First-principles data

| Formula | Case | Theory | Remark | Reaction energy of ligand uptake [eV] |
|---|---|---|---|---|
| ZrF4 (β polymorph), (-111) surface | reaction ZrH3* + F* + H2(g) → ZrH4* + HF(g) at a top Zr atom (originally bonded to 6 F), 1.80 nm² supercell | r²SCAN+rVV10 | not checked against measurements | 1.51 |
| β-ZrF4(100) with one added ZrF4 unit | reaction Zr(CH3COO)3* + F* + CH3COOH(g) → Zr(CH3COO)4* + HF(g) at the added Zr atom (originally bonded to 6 F), 1.54 nm² cell | r²SCAN+rVV10 | not checked against measurements; a state may be metastable; crowded by its periodic images | 0.04 |
| ZnF2(110) | reaction Zn* + F* + iPrOH(g) → Zn(OiPr)* + HF(g) at a top Zn atom (originally bonded to 5 F), 1.65 nm² supercell | RPBE//r²SCAN+rVV10 | not checked against measurements | 0.49 |
| fluorinated m-ZrO2(-111) with 18.0 F/nm² | reaction Zr(dmae)2* + F* + Hdmae(g) → Zr(dmae)3* + HF(g) (dmae = 2-dimethylaminoethoxide) at a top Zr atom (originally bonded to 6 F; already out on the surface, 6.4 Å from its lattice site), reconstructed surface, 1.33 nm² cell | HSE06-D3(BJ)//r²SCAN+rVV10 | not checked against measurements; crowded by its periodic images; includes a rearrangement of the surface; the surface has many rebuilt forms, and lower ones may exist; the surface is metastable, as it has a lower form | 0.05 |